DFT results

CuRh$_9$Mn$_2$ (P4/mmm, tetragonal), neutral Rh vacancy defect (site 3 of 4), cell size N$_{atoms}$ = 48 by DFT-PBEsol (remark: doubtful) -> net spin magnetisation per cell 16.34 μ_B
Zn$_3$Mg$_2$SSe$_4$ (R3m, rhombohedral), Bi on the Mg site (site 2 of 2), sublattice concentration 1/8 by rev-vdW-DF2 -> calculated max. energy gap near E$_F$ 1.234 eV, calculated highest occupied to lowest unoccupied eigenvalue gap 0.000 eV
Cd$_4$OF$_6$ (P4$_2$/nmc, tetragonal), S on the F site (site 1 of 2), sublattice concentration 1/24 by DFT (LDA) (remark: doubtful) -> calculated max. energy gap near E$_F$ 0.882 eV
Zn$_3$Mg$_4$ (P6$_3$/m, hexagonal), (0001) face, 9.2 Å slab by PBEsol+D3(BJ) (remark: doubtful: it includes the strain energy of another functional's geometry) -> E$_{surf}$ 1.08 J/m^2
Al$_3$Co$_2$ (R-3m, rhombohedral), (10-11) face, 4.7 Å slab by DFT (r2SCAN) (remark: doubtful) -> degree of spin polarisation around E$_F$ -0.10 %
In$_2$Ag$_3$Au$_8$ (Cmmm, orthorhombic), (1 1 0) face, 14.0 Å slab by AM05 (remark: doubtful: it includes the strain energy of another functional's geometry) -> E$_{surf}$ 0.99 J/m^2
AlB$_6$N$_4$P$_3$ (R3m, rhombohedral) by vdW-DF-C09 (remark: doubtful: it includes the strain energy of another functional's geometry) -> ΔH$_f$ -0.68 eV atom⁻¹
AlSnO3 (P-31m), Zn substituting for Al, 1 in 6 by r2SCAN+D3(BJ) -> substitution energy 6.68 eV